First-principles data

compound, case, method, remark, result
amorphous SiO2 with 4.1 OH per nm², "bis(N,N'-diisopropylacetamidinato)cobalt adsorbed on a full inhibitor layer of (dimethylamino)trimethylsilane (bound by SiMe3(NMe2) + H* → SiC3H9* + C2H7N; 2.8 per nm²), less one molecule per cell,, 1.45 nm² cell", r2SCAN+rVV10, one patch of a glass that a learned potential made; the slab has a lower form, "shortest H···H distance between the molecule and an inhibitor 2.20 Å; z(Co, precursor) − z(top heavy atom, undisturbed layer) 2.7 Å; Bader charge of the adsorbate 0.00 e"
OH-terminated amorphous HfO₂ (6.7 OH nm⁻²), "reaction Hf(NEtMe)4 → HfC12H32N4(H)* (in which the surface's O-H bond parts, with what it took from the surface in brackets; Hf(NEtMe)4 = tetrakis(ethylmethylamido)hafnium) at a full inhibitor layer of trimethoxy(propyl)silane (bound by Si(nPr)(OMe)3 + H* → SiC5H13O2* + CH4O; 2.5 per nm²), less one molecule per cell,, surface cell area 1.19 nm², p = 10 Pa", transition-state theory on r2SCAN+rVV10, "not checked against measurements; crowded by its periodic images; one patch of a glass that a learned potential made; the product can fall back, so it assumes a further step that takes 1 s; with estimated vibrations", "log10 of the net turnover frequency in s⁻¹ at 150 °C, neglecting competing reactions -9.9; log10 of the net turnover frequency in s⁻¹ at 250 °C, neglecting competing reactions -11.5; log10 of the net turnover frequency in s⁻¹ at 350 °C, neglecting competing reactions -12.6"
clean Cu(111), "reaction [C6H5N]H* + Al(iBu)3 → [C6H5N]Al(iBu)2* + isobutane (Al(iBu)3 = triisobutylaluminium) at a full inhibitor layer of aniline (bound by aniline → C6H6N* + ½ H2; 5.4 per nm²), surface cell area 1.48 nm², p = 10 Pa", transition-state theory on r2SCAN+rVV10, "not checked against measurements; a lower path may exist; from a constrained structure, not a true saddle; with estimated vibrations", "log10 of the pre-exponential factor for the reaction from the adsorbed state in s⁻¹ at 250 °C 13.3; common logarithm of the forward reaction rate coefficient (per second, from the adsorbed state) at 250 °C -43.1"
clean Ru(0001), "reaction Ru(tmm)(CO)3 → Ru(tmm)(CO)2* + CO* (Ru(tmm)(CO)3 = tricarbonyl(trimethylenemethane)ruthenium) at a full inhibitor layer of 1,2-ethanedithiol (bound by ethanedithiol → C2H5S2* + ½ H2; 3.2 per nm²), less one molecule per cell,, surface cell area 1.57 nm², p = 10 Pa", transition-state theory on optB88-vdW//r2SCAN+rVV10, not checked against measurements; an unconfirmed saddle; other bonds change too; with estimated vibrations, "Arrhenius activation energy of the surface reaction starting from the adsorbed state at 250 °C 1.28 eV; common logarithm of the forward reaction rate coefficient (per second, from the adsorbed state) at 250 °C 0.8; lg(k_rev/s⁻¹), T = 250 °C 4.6; log10 of forward reaction events per site per second at 250 °C, disregarding the reverse reaction 0.8"
pristine (100) surface of TiN, "reaction RuCpEt(CO)2 → Ru(C5H5)(CO)2* + Et* (RuCpEt(CO)2 = dicarbonyl(cyclopentadienyl)(ethyl)ruthenium) at a full inhibitor layer of acetylacetone (enol) (bound by Hacac → C5H7O2* + ½ H2; 3.4 per nm²), less one molecule per cell,, slab cell with a surface area of 1.78 nm²", r2SCAN+rVV10, not checked against measurements; its electronic state is in doubt, "energy of the transition state with respect to the separated reactants 0.43 eV; E_TS − E_IS, with the adsorbed state as initial state (IS) 0.94 eV; ΔE_TS, inhibited minus uninhibited surface, each at its best site 0.76 eV"
clean W(110), "reaction Zr(NMe2)4 → C8H23N4Zr* + H* (by C-H scission; Zr(NMe2)4 = tetrakis(dimethylamido)zirconium) at a full inhibitor layer of aniline (bound by aniline → C6H6N* + ½ H2; 2.7 per nm²), less one molecule per cell,, slab cell with a surface area of 1.48 nm²", rev-vdW-DF2//r2SCAN+rVV10, not checked against measurements; its electronic state is in doubt, "E_TS − E_IS, with the adsorbed state as initial state (IS) 0.64 eV"
clean Mo(110), "reaction MoCl5 → MoCl4* + Cl* at a full inhibitor layer of octylphosphonic acid (bound by OctPO3H2 → PC8H18O3* + ½ H2; 5.9 per nm²), less one molecule per cell,, surface cell area 1.54 nm², p = 10 Pa", transition-state theory on r2SCAN+rVV10, "not checked against measurements; each molecule is taken to wait as the bound ion; from a constrained structure, not a true saddle; the adsorbed precursor is ionized, so this holds only at about one per cell; the reference layer relaxed to a lower form; the top may be a constrained point on the way into the layer; with estimated vibrations", "log10 of the pre-exponential factor for the reaction from the adsorbed state in s⁻¹ at 400 °C 12.2; common logarithm of the forward reaction rate coefficient (per second, from the adsorbed state) at 400 °C -0.7"